Simulation summary

According to DFT (PBEsol), SnGeSi$_{2}$O$_{8}$ (P1) has a Voigt–Reuss–Hill shear modulus of 21.01 GPa, a Young's modulus (Voigt–Reuss–Hill average) of 39.57 GPa, a highest Γ-point phonon frequency of the simulation cell of 1135 cm^-1, a Hill-averaged Poisson ratio of -0.058, a longitudinal sound speed in the polycrystalline material of 3.441 km s⁻¹ and a polycrystalline transverse sound velocity of 2.499 km s⁻¹.
According to MACE-MPA-0 (machine-learned potential), K$_{6}$Cl$_{5}$Br (P2/m) has a Voigt–Reuss–Hill shear modulus of 9.03 GPa, a Young's modulus (Voigt–Reuss–Hill average) of 22.89 GPa, a Hill-averaged Poisson ratio of 0.267, a longitudinal sound speed in the polycrystalline material of 3.742 km s⁻¹, a polycrystalline transverse sound velocity of 2.109 km s⁻¹ and a Debye temperature from elastic constants of 216.7 K.
According to GFN1-xTB (tight binding), In$_{4}$GaP$_{5}$ (indium gallium phosphide) (R3m) has a Voigt–Reuss–Hill shear modulus of 27.71 GPa, a Young's modulus (Voigt–Reuss–Hill average) of 73.32 GPa, a single-crystal elastic constant C11 of 108.3 GPa, a single-crystal elastic constant C12 of 49.57 GPa, a single-crystal elastic constant C13 of 45.88 GPa and a single-crystal elastic constant C33 of 123.3 GPa.
At the PET-OMat-S (machine-learned potential) level, CoCuSi$_{4}$ (cobalt copper silicide) (R$\bar{3}$m) shows a Voigt–Reuss–Hill shear modulus of 38.01 GPa, a Young's modulus (Voigt–Reuss–Hill average) of 104.0 GPa, a single-crystal elastic constant C11 of 186.1 GPa, a single-crystal elastic constant C12 of 114.4 GPa, a single-crystal elastic constant C13 of 102.0 GPa and a single-crystal elastic constant C33 of 179.3 GPa.